Calculated properties

Task: estimate the CHGNet 0.3.0 (machine-learned potential) result for PtFeCa₃SrO₈ (#38) (remark: doubtful: the cell and its end members may not have kept one structure).
Answer: energy of mixing from Sr4FePtO8 and Ca4FePtO8 in the Cmmm structure 5.127 meV/atom